| formula | space group | system | functional | remark | result |
|---|---|---|---|---|---|
| beta-brass (CuZn) | - | point defect Li_Zn, doped with 25% lithium | r²SCAN | - | length of lattice vector a 2.913 Å; average distance from the dopant site to its 8 nearest neighbors 2.523 Å; change in average atomic volume -1.045 % |
| GeSb2SeTe3 | - | two-dimensional (2D) nanosheet | GGA-PBEsol | doubtful | EA 5.00 eV |
| TiTa2NbC4 | R3m | point defect Zr_Ti, 1 of 4 replaced | PET-MAD-S 1.6 (machine-learned potential) | - | ΔE_sub 0.22 eV |
| In4Se3S | Pm-3m | - | r²SCAN | - | formation energy from the elements -0.54 eV per atom |
| In3GaTe2Se2 | C2 | (100)-oriented surface, 4.1 Å slab | MACE-MPA-0 (machine-learned potential) | - | surface energy per unit area 0.14 J m-2 |
| β-Ge3N4 | P63/m | - | WC | - | computed largest eigenvalue gap in the neighborhood of the Fermi level 2.144 eV; computed HOMO-LUMO gap 2.144 eV |
| C15 TaV2 | Fd-3m | neutral point defect Vac_Ta, Ta-rich environment, 24 atoms per supercell | LDA | doubtful: it includes the strain energy of another functional's geometry | formation energy E_f 5.94 eV |
| trigonal platinum dibismuthide | P31m | point defect In_Bi (site 1 of 3), 1 of 18 replaced | GGA-PBE | - | average DOS within approximately ±0.4 eV of the Fermi level 0.437 states/eV per atom |
| InAl3N4 | P3m1 | (11-20) surface, 6.4 Å film | HSE06@PBE | - | computed energy gap 2.62 eV |
| InGaN2 | Pmc2_1 | (010)-oriented surface, 17.5 Å slab | GGA-PBE | - | EA 4.59 eV |
| WMn | Cmmm | (010) surface, 10.7 Å film | GGA-PBEsol | - | average distance from each atom to its closest neighbor 2.543 Å; height difference between the highest and lowest nuclei in the film 8.570 Å; smallest interatomic separation 2.529 Å |
| SrCaSi | Pnma | (010)-oriented surface, 7.3 Å slab | GGA-PBE | doubtful: it includes the strain energy of another functional's geometry | surface energy per unit area 0.87 J m-2 |